First-principles data

formula; symmetry; case; method; remark; result
GaN; -; Ca–Ca defect pair (Ca_Ga–Ca_Ga), charge -1, spin 1/2, about Cs symmetry, nucleus: Ga with 4 N at 1.93 to 1.95 Å, 4.66 Å from the atom with the most spin, mean of 2 alike; DD-PBE0 on HSE06 geometries; the isotropic part lacks core polarization; "Fermi contact term for ⁶⁹Ga -3.41 MHz; b(⁶⁹Ga) (axial hf term, A∥ = a + 2b) 2.25 MHz"
the reaction Al(CH3CH(CH2)CH3)2* → Al(CH3CH(CH2)CH3)* + CH3CH(CH2)CH3* on Al/Cu-terminated η2-CuAl(001) (axes b < c < a); -; -; RPBE//rev-vdW-DF2; this method puts whole depositions too far uphill; reaction energy with each species adsorbed separately -0.55 eV
wurtzite CdSe; P63mc; Ir incorporated on the Cd sublattice; r2SCAN+rVV10 with HSE06 band edges; -; lowest value of q among the stable charge states 0.00 e
orthorhombic TiSi2; Cmcm; interstitial P (P_i) diffusion, resting state: P_Si + kicked-out Si, values at the highest TS for 3D diffusion, P coordination: 5 Si + 4 Ti, off-lattice host Si; r2SCAN; -; "minimum P-Si distance 2.12 Å; minimum P-Ti distance 2.47 Å; P–vacancy distance (vacancy on the nearest ideal Si site) 1.15 Å"
Ga2O3 (amorphous); -; "H atom (neighbours Ga at 1.51 Å (which has 3 O); nearest O at 2.29 and 2.63 Å) at an O vacancy holding one H (charge +1; as H on metal; the missing O was bonded to 3 Ga; nearest metals Ga at 1.6 Å, Ga at 2.8 Å, Ga at 3.0 Å, Ga at 3.1 Å and Ga at 3.3 Å)"; r2SCAN; "such values missed their lab check, which had only other elements; a learned potential made the glass"; "²H QCC (C_Q) 0.092 MHz; asymmetry parameter η of the electric field gradient tensor 0.07"
MgO; -; Ga–Sc defect pair (Ga_Mg–Sc_Mg), most stable configuration of each charge state; HSE06; "the pair may not be bound; not checked against measurements"; "E_f(strained) − E_f(unstrained) for q = +2 at EF = E_VBM, hydrostatic ΔV/V0 = -1.5% 87 meV; E_f(strained) − E_f(unstrained) for q = +2 at EF = E_VBM, hydrostatic ΔV/V0 = +1.5% -81 meV; ΔEf at -2% biaxial strain in the (001) plane, lowest-energy defect orientation, q = +2, EF = E_VBM 263 meV; ΔEf at +2% biaxial strain in the (001) plane, lowest-energy defect orientation, q = +2, EF = E_VBM -99 meV; formation enthalpy change of the defect in charge state +2 with uniaxial loading along [110] to -1% strain, preferred orientation, Fermi energy at the valence-band edge 102 meV; formation enthalpy change of the defect in charge state +2 with uniaxial loading along [110] to +1% strain, preferred orientation, Fermi energy at the valence-band edge 51 meV"
a-InGaZnO4 at a low density of 4.75 g/cm³; -; O atom (neighbours Ga at 1.81 Å (which has 4 O), Zn at 1.90 Å (4 O), Zn at 1.92 Å (4 O)), defect-free, melt-quenched sample 5, broadened by 1 eV, energy scale aligned to the experimental peak of ZnO; r2SCAN with a full core hole; "not checked against measurements; a learned potential made the glass"; "O K-edge absorption intensity at the top of peak 1 of 2 (as a cross section) 1.41 Mb; O K-edge XAS peak cross-section (peak 2 of 2) 0.48 Mb"
C-type Sc2O3; -; vacancy–H defect pair (V_O–H_i), charge -1, C1 symmetry, local vibrational mode: the highest of 3; r2SCAN; -; "H→D isotope shift of the defect's harmonic vibrational frequency -436.8 cm-1; ratio of harmonic wavenumbers before and after replacing the H atom in the defect with deuterium 1.404"
bixbyite In2O3; -; Ga–vacancy defect pair (Ga_In–V_In), 6-fold O-coordinated In site (mean distance 2.18 Å) and 6-fold O-coordinated In site (mean distance 2.19 Å), total magnetic moment 1 μB for q = -2 and 0 μB for q = -3, metastable configuration for q = -2; HSE06; "one charge is never the lowest (negative U); such energies were too low in their lab check"; optical ionization energy (vertical) for electron detrapping from charge -3 1.77 eV
reaction Cu(hfac)(cod)* → Cu(cod)* + hfac* on Al-terminated θ-CuAl2(001) precovered with 1.6 hfac per nm²; -; 1.83 nm² cell, cod: 1,5-cyclooctadiene, hfac: hexafluoroacetylacetonate; rev-vdW-DF2; "the barrier may be far too high, as the path may not begin at the reactant's lowest pose; the surface itself rearranges; the layer rearranges into a higher form than its reference, and a lower one may exist"; "TS Cu···O distance (bond cleavage) 3.29 Å; ν_imag of the transition state (magnitude, slab frozen) 141 cm-1; transition-state net Bader charge of the adsorbate -2.93 e; zero-point energy contribution to the forward activation barrier -0.04 eV"
amorphous Ga-Zn oxide (Ga:Zn = 1:1); -; "Ga atom (bonded to 4 O; 2.52 Å from the defect) at an O vacancy (charge +2; the missing O was bonded to 3 Ga; nearest metals Ga at 1.8 Å, Ga at 2.2 Å, Ga at 2.5 Å, Zn at 2.9 Å and Zn at 3.8 Å)"; HSE06 on r2SCAN geometries; "such values missed their lab check; a learned potential made the glass; includes a lasting rearrangement of the glass; the sign means little, as η is near 1"; C_Q(⁷¹Ga) 32.5 MHz
non-crystalline In–Ga–Zn oxide with [In]:[Ga]:[Zn] = 10:1:1; -; O atom (bonded to 4 In at 2.03 to 2.48 Å), defect-free, melt-quenched sample 6; r2SCAN with semicore states; "such values missed their lab check; a learned potential made the glass"; ¹⁷O QCC (C_Q) 2.17 MHz